compound  space group  system  theory  result
β-Ga2O3  C2/m  Li on Ga's site next to Si on Ga's site, charge 0, at a 4-fold site of Ga, C1 symmetry  HSE06 at r2SCAN's lattice  mean distance from Si to 2 O neighbours (for the defect's Si) 1.629 Å
theta-Al2O3  -  silicon–silicon complex (Si(Al)–Si(Al)), q = 0, point group Cs  RPBE at r2SCAN's lattice  mean distance from Si to 2 O neighbours (for the other of the defect's two Si) 1.752 Å; mean distance from Si to 2 O neighbours (for one of the defect's two Si) 1.752 Å